DFT results

Q: What does PBEsol give for Co<sub>2</sub>RuSn (#225) (remark: doubtful: the cell is unstable against strain in DFT)?
A: The elastic constant C<sub>11</sub> is 186.8 GPa, the elastic constant C<sub>12</sub> is 206.3 GPa and the elastic constant C<sub>44</sub> is 88.11 GPa.

Q: What does EAM (force field) give for AlCuMo<sub>2</sub> (#123) (remark: doubtful: the cell is unstable against strain in DFT)?
A: The elastic constant C<sub>11</sub> is 123.3 GPa, the elastic constant C<sub>12</sub> is 123.7 GPa, the elastic constant C<sub>13</sub> is 85.74 GPa, the elastic constant C<sub>33</sub> is 122.0 GPa and the elastic constant C<sub>44</sub> is 47.65 GPa.

Task: estimate the PET-MAD-S 1.6 (machine-learned potential) result for AsGaO<sub>3</sub> (#160).
Answer: elastic constant C<sub>11</sub> 227.9 GPa, elastic constant C<sub>12</sub> 127.8 GPa, elastic constant C<sub>13</sub> 35.94 GPa, elastic constant C<sub>33</sub> 136.8 GPa and elastic constant C<sub>44</sub> 7.54 GPa

Task: estimate the SevenNet-l3i5 (machine-learned potential) result for CoPdRh<sub>2</sub> (#119).
Answer: elastic constant C<sub>11</sub> 214.6 GPa, elastic constant C<sub>12</sub> 218.5 GPa, elastic constant C<sub>13</sub> 181.4 GPa, elastic constant C<sub>33</sub> 281.5 GPa and elastic constant C<sub>44</sub> 99.38 GPa

Q: What does r2SCAN give for Zr3NiIn2 (P-3m1) (remark: doubtful: the cell is unstable against strain in DFT)?
A: The elastic constant C<sub>11</sub> is 123.2 GPa, the elastic constant C<sub>12</sub> is 116.3 GPa, the elastic constant C<sub>13</sub> is 89.40 GPa, the elastic constant C<sub>33</sub> is 156.4 GPa and the elastic constant C<sub>44</sub> is 1.98 GPa.

Q: What does PET-OMat-S (machine-learned potential) give for Cl<sub>6</sub>NaRe (#148)?
A: The elastic constant C<sub>11</sub> is 4.78 GPa, the elastic constant C<sub>12</sub> is 1.50 GPa, the elastic constant C<sub>13</sub> is 3.19 GPa, the elastic constant C<sub>33</sub> is 27.02 GPa and the elastic constant C<sub>44</sub> is 1.94 GPa.

Q: What does LDA give for BPt<sub>3</sub>Zr (#221) (remark: doubtful: the cell is unstable against strain in DFT)?
A: The elastic constant C<sub>11</sub> is 347.0 GPa, the elastic constant C<sub>12</sub> is 180.8 GPa and the elastic constant C<sub>44</sub> is -55.26 GPa.

Task: estimate the PET-OMat-S (machine-learned potential) result for Rb<sub>3</sub>Se<sub>4</sub>V (#217) (remark: doubtful: the cell is unstable against strain in DFT).
Answer: elastic constant C<sub>11</sub> 31.56 GPa, elastic constant C<sub>12</sub> 4.22 GPa and elastic constant C<sub>44</sub> -2.41 GPa

Q: What does PET-OMat-S (machine-learned potential) give for NiPdSn<sub>2</sub> (#123)?
A: The elastic constant C<sub>11</sub> is 117.4 GPa, the elastic constant C<sub>12</sub> is 92.86 GPa, the elastic constant C<sub>13</sub> is 96.27 GPa, the elastic constant C<sub>33</sub> is 109.3 GPa and the elastic constant C<sub>44</sub> is -2.02 GPa.

Q: What does MACE-MPA-0 (machine-learned potential) give for SbYZn<sub>6</sub> (#123)?
A: The elastic constant C<sub>11</sub> is 89.29 GPa, the elastic constant C<sub>12</sub> is 53.07 GPa, the elastic constant C<sub>13</sub> is 54.32 GPa, the elastic constant C<sub>33</sub> is 87.26 GPa and the elastic constant C<sub>44</sub> is 9.20 GPa.

Task: estimate the SevenNet-0 (machine-learned potential) result for SrYCd4 (I-4m2).
Answer: elastic constant C<sub>11</sub> 34.38 GPa, elastic constant C<sub>12</sub> 39.27 GPa, elastic constant C<sub>13</sub> 35.20 GPa, elastic constant C<sub>33</sub> 57.67 GPa and elastic constant C<sub>44</sub> -11.00 GPa

Task: estimate the PBEsol result for CuNbNi (#107) (remark: doubtful: the cell is unstable against strain in DFT).
Answer: elastic constant C<sub>11</sub> 202.3 GPa, elastic constant C<sub>12</sub> 221.1 GPa, elastic constant C<sub>13</sub> 170.8 GPa, elastic constant C<sub>33</sub> 308.9 GPa and elastic constant C<sub>44</sub> 81.89 GPa

Q: What does PBEsol give for B<sub>7</sub>N<sub>6</sub>Sb (#160) (remark: doubtful: the cell is unstable against strain in DFT)?
A: The elastic constant C<sub>11</sub> is 681.7 GPa, the elastic constant C<sub>12</sub> is 144.8 GPa, the elastic constant C<sub>13</sub> is 12.44 GPa, the elastic constant C<sub>33</sub> is 239.3 GPa and the elastic constant C<sub>44</sub> is -430.6 GPa.

Q: What does PET-OMat-S (machine-learned potential) give for KBaAgVSe4 (I-4) (remark: doubtful: the cell is unstable against strain in DFT)?
A: The elastic constant C<sub>11</sub> is 48.16 GPa, the elastic constant C<sub>12</sub> is 23.85 GPa, the elastic constant C<sub>13</sub> is 17.61 GPa, the elastic constant C<sub>33</sub> is 43.00 GPa and the elastic constant C<sub>44</sub> is 5.86 GPa.

Q: What does SevenNet-0 (machine-learned potential) give for Ba2LuFeO6 (Fm-3m) (remark: not the ground state)?
A: The elastic constant C<sub>11</sub> is 20.58 GPa, the elastic constant C<sub>12</sub> is 141.5 GPa and the elastic constant C<sub>44</sub> is 54.13 GPa.

Task: estimate the PET-MAD-S 1.6 (machine-learned potential) result for AlGaO<sub>4</sub>Rb<sub>2</sub> (#82).
Answer: elastic constant C<sub>11</sub> 150.2 GPa, elastic constant C<sub>12</sub> 39.30 GPa, elastic constant C<sub>13</sub> 60.17 GPa, elastic constant C<sub>33</sub> 80.13 GPa and elastic constant C<sub>44</sub> -0.62 GPa